First-principles data

compound; symmetry; theory; remark; energy of mixing from Ru2CoNiSi8 and V2CoNiSi8 in the C2/m structure [meV/atom]
monoclinic VRuCoNiSi8; Cm, No. 8; MS2; doubtful: it includes the strain energy of another functional's geometry; 18.27